compound  case  method  remark  ¹⁷O quadrupole coupling constant (C_Q) [MHz]  EFG tensor asymmetry
a-InGaZnO$_{4}$ (low density, 4.75 g/cc)  O atom (bonded to 1 In, 1 Ga and 1 Zn at 1.85 to 2.19 Å), undefected host, quenched structure no. 1  r2SCAN  such values missed their lab check; a learned potential made the glass  4.64  0.31